DFT results

InGaZnO₄ (amorphous, low density, 5.53 g/cm³), O atom (bonded to 1 In, 1 Ga and 1 Zn; 3.16 Å from the defect) at an O vacancy (charge +2; the missing O was bonded to 1 In, 2 Ga and 1 Zn; nearest metals Ga at 2.1 Å, Ga at 2.2 Å, In at 2.5 Å, Zn at 2.8 Å and Ga at 3.7 Å) | HSE06 on r2SCAN geometries (remark: such values missed their lab check; a learned potential made the glass) | quadrupole coupling C_Q of ¹⁷O 5.68 MHz